Computed values

PrCr2B6 (space group Immm) by r²SCAN => nearest-neighbour spacing d(B–B) 1.77 angstrom, minimum chromium–boron bond distance d_min 2.15 angstrom, minimum praseodymium–boron bond distance d_min 2.87 angstrom
NiCr7O12 (space group R3c) by r2SCAN+U => minimum chromium–oxygen bond distance d_min 1.94 angstrom, minimum nickel–oxygen bond distance d_min 1.99 angstrom
C9H8Cl3NO2 (space group P-1) by r2SCAN+rVV10 => minimum hydrogen–nitrogen bond distance d_min 1.01 angstrom, minimum hydrogen–oxygen bond distance d_min 1.01 angstrom, minimum carbon–hydrogen bond distance d_min 1.08 angstrom, minimum carbon–oxygen bond distance d_min 1.23 angstrom, minimum carbon–nitrogen bond distance d_min 1.37 angstrom, nearest-neighbour spacing d(C–C) 1.38 angstrom
LuSc₂Pd₄Si₄ (space group Immm, no. 71) by r²SCAN => minimum palladium–silicon bond distance d_min 2.43 angstrom, minimum scandium–silicon bond distance d_min 2.83 angstrom, minimum lutetium–silicon bond distance d_min 2.94 angstrom
BaSrPbCl6 (space group P-31c) by r2SCAN+rVV10 => minimum lead–chlorine bond distance d_min 2.88 angstrom, minimum strontium–chlorine bond distance d_min 2.88 angstrom, minimum barium–chlorine bond distance d_min 3.07 angstrom
Cs₃NdMo₃O₁₂ (space group Pnma, no. 62) by r²SCAN => minimum molybdenum–oxygen bond distance d_min 1.74 angstrom, minimum neodymium–oxygen bond distance d_min 2.36 angstrom, minimum cesium–oxygen bond distance d_min 3.02 angstrom
Ba₃CaSb₂ (space group Immm, no. 71) by r2SCAN+rVV10 => minimum calcium–antimony bond distance d_min 3.48 angstrom, minimum barium–antimony bond distance d_min 3.52 angstrom
SrYCuTeSe₂ (space group Cmcm, no. 63) by r2SCAN+rVV10 => minimum copper–selenium bond distance d_min 2.45 angstrom, minimum copper–tellurium bond distance d_min 2.62 angstrom, minimum yttrium–selenium bond distance d_min 2.87 angstrom, minimum strontium–selenium bond distance d_min 3.14 angstrom